First-principles data

PBEsol on HSE06 geometries predicts that Re on Ga's site in beta-Ga2O3 (C2/m) (charge +3, spin 1/2, on the Ga site with 6 O at a mean 2.00 Å, about Cs symmetry, nucleus: Ga with 4 O at 1.81 to 1.92 Å, 3.42 Å from the atom with the most spin, mean of 2 alike) (remark: the isotropic part lacks core polarization) has an A_iso(⁶⁹Ga) of 75.5 MHz and a b(⁶⁹Ga) (axial hf term, A∥ = a + 2b) of 4.81 MHz.
DD-PBE0 on HSE06 geometries predicts that the Ca_Ga-Fe_Ga associate in wurtzite gallium mononitride (P6₃mc, hexagonal) (charge 0, spin 2, about Cs symmetry, nucleus: Ga with 4 N at 1.93 to 1.98 Å, 3.13 Å from the atom with the most spin, mean of 2 alike) (remark: the isotropic part lacks core polarization) has an A_iso(⁶⁹Ga) of 10.2 MHz and a b(⁶⁹Ga) (axial hf term, A∥ = a + 2b) of 0.78 MHz.